According to rMS-RPBEl, the (11-20) surface of hexagonal scandium monoselenide (ScSe) (space group P-6m2, no. 187) (16.3-Å-thick slab) has a calculated band gap of 0.00 eV. According to rev-vdW-DF2, hexagonal GaB5N6 (space group P-62m, no. 189) has a calculated band gap of 3.42 eV. At the DFT-HSE06 level, the (0001) surface of hexagonal Ba3MnN3 (space group P63/m, no. 176) (10.9-Å-thick slab) shows a calculated band gap of 0.00 eV. According to DFT-PBEsol, the (110) surface of Mg3ZrPt2 (space group Pmc21) (7.4 Å film) has a calculated band gap of 0.00 eV. At the DFT-HSE06 level, the (10-10) surface of rhombohedral CoAlF6 (space group R-3, no. 148) (7.2-Å-thick slab) shows a calculated band gap of 3.09 eV. According to DFT-HSE06, a (110) thin film of SrFeN2 (film thickness ~9 Å, plane indexed on the ordered lattice, As replacing the outermost N atoms) has a calculated band gap of 0.00 eV. According to DFT-PBEsol, the (101) surface of tetragonal Pt5Zn4Ga (space group P4/mmm, no. 123) (5.6-Å-thick slab) has a calculated band gap of 0.00 eV. According to DFT-HSE06, orthorhombic Ge3Sn5 (space group Fmm2, no. 42) has a calculated band gap of 0.00 eV. At the DFT-r2SCAN level, the (11-20) surface of rhombohedral Mg2Cd3SSe4 (space group R3m, no. 160) (6.3-Å-thick slab) shows a calculated band gap of 2.39 eV. At the DFT-HSE06 level, orthorhombic CrRh (space group Cmmm, no. 65) shows a calculated band gap of 0.00 eV. At the DFT-r2SCAN level, the (100) surface of tetragonal SrAu4ZnIn (space group I-4m2, no. 119) (7.1-Å-thick slab) shows a calculated band gap of 0.00 eV. At the DFT-PBEsol level, the (100) surface of orthorhombic Rb2MgClBr3 (space group Immm, no. 71) (12.5-Å-thick slab) shows a calculated band gap of 3.49 eV. At the HSE12s level, the (010) surface of orthorhombic titanium monosilicide (TiSi) (space group Cmcm, no. 63) (4.7-Å-thick slab) shows a calculated band gap of 0.00 eV. Experiment gives bulk TiSi (Pnma) a band gap of 0 eV (metallic, no gap). At the HSE12 level, orthorhombic zinc selenide (ZnSe) (space group C222, no. 21) shows a calculated band gap of 2.04 eV. As measured, ZnSe (F-43m) has a band gap of 2.58 eV (298 K, direct). According to HSE12s, the (100) surface of Mg3S2Se (space group Immm) (5.6 Å film) has a calculated band gap of 1.40 eV. At the DFT-HSE06 level, the (001) surface of Rb2MoO2S2 (space group C2/c) (12.7 Å film) shows a calculated band gap of 3.36 eV.